Computed values

one-shot HSE06 on r2SCAN+rVV10 orbitals and geometries run on vacuum-separated ZrO₂ (100) slab containing 2 cation planes and constructed from the non-centrosymmetric orthorhombic structure (space group Pca2_1), polar axis c, bare (remark: not checked against measurements; the film left that phase as it relaxed, and what it became depends on the search; the k-mesh can miss a band edge) finished: two-surface average ionization energy (IE) = 8.41 eV, electron affinity referenced to the mean vacuum level of the two surfaces = 3.02 eV, calculated electronic band gap (counting any surface states) = 5.39 eV
one-shot HSE06 on r2SCAN+rVV10 orbitals and geometries run on free-standing (010) slab of monoclinic (P21/c) Hf₀.₅Zr₀.₅O₂ with 6 cation layers, Hf and Zr in alternate planes, at -1.5% biaxial strain, bare (remark: not checked against measurements; the k-mesh can miss a band edge) finished: ionization potential (IP) at the face with the higher vacuum level = 9.11 eV, surface ionization potential on the side where the vacuum level lies lower = 9.08 eV, electron affinity of the surface with the higher vacuum level = 3.76 eV, χ (surface with lower E_vac) = 3.73 eV, calculated electronic band gap (counting any surface states) = 5.35 eV
r2SCAN+rVV10 run on vacuum-separated HfO₂ (011) slab containing 12 cation planes and constructed from the non-centrosymmetric orthorhombic structure (space group Pca2_1), polar axis c, with 1 × (F⁻ added on the positive face and O replaced by F on the negative face) per 37 Å² cell (remark: the same calculation in HSE06 missed its lab check; the k-mesh can miss a band edge) finished: ionisation energy from the bulk band edge (polarisation's positive face) = 8.82 eV, bulk-referenced ionization potential of the negatively polarized surface = 6.55 eV